First-principles data

tetragonal KTlBr2 in #123; DFT-PBEsol; polycrystalline transverse sound velocity 1.274 km s⁻¹; Debye characteristic temperature from elastic data 129.5 K
Cs4Au2PBi in Amm2; DFT-PBEsol; polycrystalline transverse sound velocity 0.874 km s⁻¹; Debye characteristic temperature from elastic data 87.15 K
rhombohedral ordered RhAsSe0.25S0.75 in #146; PET-OMAD-S+D3(BJ) (machine-learned potential); polycrystalline transverse sound velocity 3.309 km s⁻¹; Debye characteristic temperature from elastic data 436.9 K
monoclinic ScSbO4 in #14; DFT-PBEsol; polycrystalline transverse sound velocity 4.211 km s⁻¹; Debye characteristic temperature from elastic data 612.4 K
monoclinic NaLaTi2O6 (sodium lanthanum titanate) in #12; DFT-PBEsol; polycrystalline transverse sound velocity 3.122 km s⁻¹; Debye characteristic temperature from elastic data 413.0 K
Al3P2As in P-4m2; DFT-PBEsol; polycrystalline transverse sound velocity 3.916 km s⁻¹; Debye characteristic temperature from elastic data 468.8 K
YGaAl2N4 in Pmm2; GAM; polycrystalline transverse sound velocity 4.011 km s⁻¹; Debye characteristic temperature from elastic data 570.8 K
orthorhombic RbNa2H3 in #71; DFT-PBEsol; polycrystalline transverse sound velocity 2.476 km s⁻¹; Debye characteristic temperature from elastic data 310.9 K
triclinic CaAg2SiSe3S in #1; DFT-PBEsol (remark: doubtful: it relaxed to a cell whose proportions differ from the given one's by over 8%); polycrystalline transverse sound velocity 1.540 km s⁻¹; Debye characteristic temperature from elastic data 182.5 K
orthorhombic PtAg2Cu in #65; DFT-HSE06; polycrystalline transverse sound velocity 1.853 km s⁻¹; Debye characteristic temperature from elastic data 248.2 K
rhombohedral ordered MgSi0.5Ge0.5Se3 in #146; DFT-PBEsol; polycrystalline transverse sound velocity 2.361 km s⁻¹; Debye characteristic temperature from elastic data 282.5 K
tetragonal BaRhCoSb2 in #119; DFT-PBEsol; polycrystalline transverse sound velocity 1.923 km s⁻¹; Debye characteristic temperature from elastic data 225.6 K
triclinic Sn2Ge2RuP4 in #1; PET-MAD-S 1.6 (machine-learned potential); polycrystalline transverse sound velocity 3.261 km s⁻¹; Debye characteristic temperature from elastic data 395.8 K
orthorhombic Cs2MgI3Cl in #71; PET-OMAD-S (machine-learned potential); polycrystalline transverse sound velocity 1.289 km s⁻¹; Debye characteristic temperature from elastic data 125.4 K
tetragonal EuAg2GaGe in #107; DFT-PBEsol; polycrystalline transverse sound velocity 1.975 km s⁻¹; Debye characteristic temperature from elastic data 242.4 K
ScBi2S4Br in C2/m; DFT-PBEsol (remark: doubtful: it relaxed to a cell whose proportions differ from the given one's by over 8%); polycrystalline transverse sound velocity 2.122 km s⁻¹; Debye characteristic temperature from elastic data 246.4 K